Computed values

Within r2SCAN, an O atom (bonded to 1 In and 2 Ga; 2.29 Å from the defect) at an O vacancy (charge +2; the missing O was bonded to 2 In and 1 Ga; nearest metals Ga at 2.1 Å, In at 2.4 Å, In at 2.8 Å, Ga at 3.5 Å and In at 3.8 Å) in amorphous InGaZnO4 (cooled at 270 K/ps) (remark: not checked against measurements; a learned potential made the glass; includes a lasting rearrangement of the glass; without the cell's charged background, about 0.2 eV higher per unit of positive charge; with the core hole its sign may differ) is found to have an O 1s binding energy shift without final-state effects, relative to the O average in the defect-free film of 0.57 eV and an O 1s binding energy shift in the initial-state approximation, relative to the same atom without the defect of 0.68 eV.